Simulation summary

[rev-vdW-DF2//r²SCAN+rVV10] clean W(110), reaction [C5H14NSi]* + SiH2I2 → I* + [C5H14NSi]SiH2I* at a full inhibitor layer of (dimethylamino)trimethylsilane (bound by SiMe3(NMe2) → SiC5H14N* + ½ H2; 2.0 per nm²), 1.48 nm² supercell (remark: not checked against measurements): saddle-point energy relative to the isolated reactants = 0.21 eV, energy barrier with respect to the adsorbed state = 0.60 eV
[HSE06-D3(BJ)//r²SCAN+rVV10] amorphous Si3N4 film surface with NH2 and NH site densities of 4.3 and 4.3 nm⁻², respectively, reaction [C5HF6O2]* + Mo(CO)6 → [C5HF6O2]Mo(CO)5* + CO at a full inhibitor layer of hexafluoroacetylacetone (enol) (bound by Hhfac + NH2* → C5HO2F6* + NH3; 1.7 per nm²), less one molecule per cell,, 1.16 nm² supercell (remark: not checked against measurements; its edge-sharing tetrahedra may be unusually reactive; one patch of a glass that a learned potential made; the slab has a lower form): saddle-point energy relative to the isolated reactants = 0.77 eV, energy barrier with respect to the adsorbed state = 1.50 eV, ΔE, separated reactants → adsorbed products = 0.29 eV, reaction energy to the fully separated products, referenced to the separated reactants = 0.53 eV
[optB88-vdW//r²SCAN+rVV10] clean Ru(0001), reaction TiCl4 → TiCl3* + Cl* at a full inhibitor layer of bis(dimethylamino)dimethylsilane (bound by SiMe2(NMe2)2 → SiC6H17N2* + ½ H2; 1.9 per nm²), 1.57 nm² supercell (remark: not checked against measurements; the inhibitors move aside, over an unknown barrier; the top may be a constrained point on the way into the layer): saddle-point energy relative to the isolated reactants = -0.62 eV, TS energy on the inhibited surface relative to that on the uninhibited surface, each at its best site = 2.05 eV
[ωB97M-V//r²SCAN+rVV10] m-ZrO2(-111) hydroxylated with 4.5 bridging OH nm⁻², reaction O-H* + Ru(EtCp)2 → O-Ru(EtCp)* + EtCpH (Ru(EtCp)2 = bis(ethylcyclopentadienyl)ruthenium) at a full inhibitor layer of butanal (bound by butanal + H* → C4H9O*; 3.0 per nm²), less one molecule per cell,, 1.33 nm² supercell (remark: not checked against measurements; an unconfirmed saddle): saddle-point energy relative to the isolated reactants = 1.48 eV, energy barrier with respect to the adsorbed state = 2.80 eV, TS energy on the inhibited surface relative to that on the uninhibited surface, each at its best site = 0.47 eV
[rev-vdW-DF2//r²SCAN+rVV10] amorphous SiO2 with 4.1 OH per nm², reaction O-H* + MoO2Cl2 → O-MoO2Cl* + HCl at a full inhibitor layer of bis(dimethylamino)dimethylsilane (bound by SiMe2(NMe2)2 + H* → SiC4H12N* + C2H7N; 2.1 per nm²), less one molecule per cell,, 1.45 nm² cell (remark: not checked against measurements; a higher saddle may lie on the way; an unconfirmed saddle; one patch of a glass that a learned potential made; the reference layer relaxed to a lower form; the slab has a lower form): saddle-point energy relative to the isolated reactants = 0.28 eV, energy barrier with respect to the adsorbed state = 0.84 eV
[HSE06-D3(BJ)//r²SCAN+rVV10 with a ωB97M-V cluster correction] Si(100)-(2×1), with one Cl on each dimer atom, etch step (*Si)2SiCl2 + Cl(g) → (*Si)SiCl3 + *Si• (Cl• breaking the Si-Si back bond; once the site has reacted with 1 Cl2), 1.18 nm² cell (remark: r2SCAN+rVV10 missed its lab check on barriers; includes the strain of a crowded layer; semilocal DFT tends to lower or remove radicals' barriers; the path was followed in a higher electronic state; the saddle may be that of another motion; without the halogen atom's spin-orbit coupling): ΔETS (relative to the separated reactants) = -0.12 eV
[optB88-vdW//r²SCAN+rVV10] bare TiN(100) surface, reaction Ru(chd)(CO)3 → C9H7O3Ru* + H* (by C-H scission, on the surface's metal atoms; Ru(chd)(CO)3 = tricarbonyl(1,3-cyclohexadiene)ruthenium) at a full inhibitor layer of butanethiol (bound by BuSH → C4H9S* + ½ H2; 5.6 per nm²), 1.78 nm² supercell (remark: not checked against measurements; from a constrained structure, not a true saddle; the inhibitors move aside, over an unknown barrier; the reference layer relaxed to a lower form): saddle-point energy relative to the isolated reactants = 5.05 eV, TS energy on the inhibited surface relative to that on the uninhibited surface, each at its best site = 5.21 eV
[ωB97M-V//r²SCAN+rVV10] amorphous HfO2 with 6.7 OH per 100 Å² of surface, reaction O-H* + Hf(MeCp)2Me2 → O-Hf(MeCp)Me2* + MeCpH (Hf(MeCp)2Me2 = dimethylbis(methylcyclopentadienyl)hafnium) at a full inhibitor layer of aniline (bound by aniline + OH* → C6H6N* + H2O; 4.2 per nm²), 1.19 nm² supercell (remark: not checked against measurements; from a constrained structure, not a true saddle; one patch of a glass that a learned potential made): saddle-point energy relative to the isolated reactants = 5.89 eV, TS energy on the inhibited surface relative to that on the uninhibited surface, each at its best site = 5.80 eV